r²SCAN predicts that ZnCoS2 (I-42d) has a density of 4.15 g cm⁻³, a signed distance to the hull of all other phases (positive above) of 15 meV atom⁻¹ and an energy of cohesion of 3.76 eV per atom. r²SCAN gives Li<sub>2</sub>CuGa (P4/nmm) a magnetic moment of 0.00 μB/atom. r²SCAN+rVV10 gives K2Be5C3N8 (Pmm2) a density of 1.84 g cm⁻³, a signed distance to the hull of all other phases (positive above) of 35 meV atom⁻¹ and an energy of cohesion of 5.38 eV per atom. HSEsol gives Al2Se3 (Pna21) a magnetic moment of 0.00 μB/atom. r²SCAN gives LaNi5Ga3 (Cmcm) a V/N of 15.0 Å^3/atom. r²SCAN predicts that BiCu<sub>2</sub>Pd<sub>4</sub>O<sub>8</sub> (I4/mmm) has a magnetic moment of 0.20 μB/atom. r²SCAN gives Hf<sub>3</sub>Nb<sub>2</sub>Os<sub>4</sub>Pd (P4/mmm) a magnetic moment of 0.00 μB/atom. r²SCAN predicts that Na<sub>3</sub>NiSbO<sub>5</sub> (C2/m) (remark: the magnetic order is undecided) has a magnetic moment of 0.00 μB/atom.